First-principles data

## LiFeI4 (space group P2/m), antiferromagnetic order between adjacent (001) planes
HSE03 results
remark: doubtful: a label or description may not fit the structure that was computed
maximum spin magnetic moment on a single atom: 3.884 μ_B

## Ba2AgLiTe2F2 (space group P-4m2), +6.75% [001]/[100] shear strain
GW (G0W0 from HSE06) results
calculated E_g: 3.48 eV